First-principles data

With PBE0-D3(BJ), we obtain for the gas-phase reaction AlH2(EtCp) → AlH + cyclo[C(CH2CH3)CHCH2CHCH] (remark: the same calculation in ωB97M-V missed its lab check) a reaction enthalpy at 298 K of 212.7 kJ/mol and a reaction entropy at 298 K and 1 bar of 138 J/(mol K). Calculations on the gas-phase dissociative electron attachment e⁻ + AsH(tBu) → As(tBu)⁻ + H with ωB97M-V//ωB97X-D3(BJ) (remark: not checked against measurements) yield a thermochemical threshold energy at 0 K of 2.01 eV. Calculations on a Zn atom (bonded to 4 O; 2.81 Å from the defect) at interstitial H (charge -1; as H on metal; nearest metals Zn at 1.7 Å, Ga at 1.7 Å, Zn at 2.8 Å, Zn at 2.9 Å and Ga at 3.1 Å) in amorphous In-Ga-Zn oxide (In:Ga:Zn = 5:1:3) with r2SCAN (remark: such values missed their lab check; a learned potential made the glass; usually not the lowest form at this charge; includes a lasting rearrangement of the glass) yield a quadrupole coupling C_Q of ⁶⁷Zn of -28.7 MHz and a field-gradient asymmetry η of 0.19. Calculations on the reaction Si-O + H2 → Si-H + H-O of one molecule with one Si-O bond in CH2-bridged OSG (SiCOH) with CH2 at 25% of the bridging sites (modeled as Si32C16O48H32) (search over bonds of this kind, lowest result) with r²SCAN on r²SCAN+rVV10 geometries (remark: barely checked against measurements; the glass is a bond-switching model; probably about 0.2 eV too low, to judge by coupled cluster on molecules) yield a transition-state energy (relative to the free gas and the empty glass) of 2.26 eV. With PBEsol on r²SCAN+rVV10 geometries, we obtain for oxygen-deficient Lu-doped rutile TiO2 (2 Ti-site Lu and 1 O vacancy in 12 f.u.) (zero-stress geometry in Pm, lowest-energy atomic arrangement found, directions of the perfect rutile cell, taking a ≤ b) (remark: not checked against measurements; the rutile cell can't hold a distortion that may lower it) a mean Born effective charge of Lu along a of 4.09 e, a mean Born effective charge of Lu along b of 4.09 e, a mean Born effective charge of Lu along c of 4.93 e, a mean Born effective charge of Ti along a of 5.47 e, a mean Born effective charge of Ti along b of 5.47 e and a mean Born effective charge of Ti along c of 6.28 e. Calculations on gaseous OsO2 (name: osmium dioxide) with ωB97X-D3(BJ) yield a Hirshfeld charge on the Os atom of 0.54 e, a Hirshfeld charge on each O atom of -0.27 e, a Hirshfeld spin population on the Os atom of 1.72 and a Hirshfeld spin population on each O atom of 0.14. With a collision-limit estimate on CCSD(T)//PBE0-D3(BJ), we obtain for the gas-phase reaction Hf(NCO)(OMe)3 → Hf(OMe)3 + NCO (remark: not checked against measurements) a log10 of an upper bound on the high-pressure rate constant in s⁻¹ (200 °C) of -37.8, a log10 of an upper bound on the high-pressure rate constant in s⁻¹ (300 °C) of -27.5 and a log10 of an upper bound on the high-pressure rate constant in s⁻¹ (400 °C) of -20.3. With unimolecular rate theory on r²SCAN-D4//PBE0-D3(BJ), we obtain for gaseous Al(CH3)Cl2 (10 Pa in 100 Pa of N2) (remark: the same calculation in ωB97M-V missed its lab check on main-group rates) a log10 of an upper bound on the total one-step unimolecular decomposition rate in s⁻¹ (100 °C) of -27.3, a log10 of an upper bound on the total one-step unimolecular decomposition rate in s⁻¹ (200 °C) of -18.0, a log10 of an upper bound on the total one-step unimolecular decomposition rate in s⁻¹ (300 °C) of -12.1, a log10 of an upper bound on the total one-step unimolecular decomposition rate in s⁻¹ (400 °C) of -8.1 and a temperature at which an upper bound on the total one-step unimolecular decomposition rate reaches 0.01 s⁻¹ of 665 °C.